Simulation summary

compound & system & functional & remark & initial-state O 1s binding energy relative to the average for oxygen in the defect-free film [eV] & ΔE_B(O 1s, initial state) with respect to the same site in the defect-free cell [eV] \\
\hline
indium gallium oxide (amorphous, 1 In per 5 Ga) & O atom (bonded to 1 In and 3 Ga; 3.01 Å from the defect) at interstitial H (charge +1; as a hydroxyl; nearest metals Ga at 2.3 Å, In at 2.6 Å, Ga at 2.7 Å, In at 2.9 Å and In at 2.9 Å) & r2SCAN & not checked against measurements; a learned potential made the glass; without the cell's charged background, about 0.2 eV higher per unit of positive charge; with the core hole its sign may differ & 0.91 & 0.10 \\
a-In–Ga–Zn–O with cation ratio In:Ga:Zn = 1:4:1 & O atom (of a hydroxyl; neighbours Ga at 1.98 Å (which has 5 O), In at 2.29 Å (6 O); H at 0.966 Å; 0.97 Å from the defect) at interstitial H (charge -1; as a hydroxyl; nearest metals Ga at 2.4 Å, Ga at 2.4 Å, Ga at 2.5 Å, In at 2.6 Å and Ga at 2.8 Å) & r2SCAN & not checked against measurements; a learned potential made the glass; metals trap two of the electrons, and in HSE06 such forms are almost never as stable as charge +1; includes a lasting rearrangement of the glass; without the cell's charged background, about 0.2 eV higher per unit of positive charge; with the core hole its sign may differ & 0.35 & 0.26 \\
amorphous InGaZnO4 & O atom (bonded to 2 Ga and 1 Zn; to 3 Ga and 1 Zn without the defect; 2.66 Å from the defect) at an O vacancy holding one H (charge -1; as H on metal; the missing O was bonded to 1 In, 2 Ga and 1 Zn; nearest metals Zn at 1.9 Å, Ga at 1.9 Å, In at 2.5 Å, Ga at 2.9 Å and Ga at 3.1 Å) & r2SCAN & not checked against measurements; a learned potential made the glass; it may ionize in a larger cell; metals trap two of the electrons, and in HSE06 such forms are almost never as stable as charge +1; includes a lasting rearrangement of the glass; without the cell's charged background, about 0.2 eV higher per unit of positive charge; with the core hole its sign may differ & -0.22 & -0.39 \\
amorphous Ga-Zn oxide (Ga:Zn = 5:1) & O atom (bonded to 3 Ga; 3.01 Å from the defect) at an O vacancy (charge 0; the missing O was bonded to 3 Ga; nearest metals Ga at 1.5 Å, Ga at 1.7 Å, Ga at 2.4 Å, Ga at 3.1 Å and Ga at 3.4 Å) & r2SCAN & not checked against measurements; a learned potential made the glass; with the core hole its sign may differ & -0.20 & -0.11 \\
amorphous In-Zn oxide (In:Zn = 1:3) & O atom (bonded to 3 Zn; to 4 Zn without the defect; 1.91 Å from the defect) at interstitial H (charge +1; as a hydroxyl; nearest metals Zn at 2.4 Å, Zn at 2.4 Å, Zn at 2.6 Å, In at 2.6 Å and In at 2.9 Å) & r2SCAN & not checked against measurements; a learned potential made the glass; without the cell's charged background, about 0.2 eV higher per unit of positive charge; with the core hole its sign may differ & -0.11 & 0.09 \\
indium zinc oxide (amorphous, 1 In per 2 Zn) & O atom (bonded to 2 In and 2 Zn; 2.81 Å from the defect) at an O vacancy (charge +2; the missing O was bonded to 3 Zn; nearest metals Zn at 2.1 Å, Zn at 2.2 Å, Zn at 2.8 Å, Zn at 2.8 Å and Zn at 3.2 Å) & r2SCAN & not checked against measurements; a learned potential made the glass; without the cell's charged background, about 0.2 eV higher per unit of positive charge; with the core hole its sign may differ & 0.46 & 0.39 \\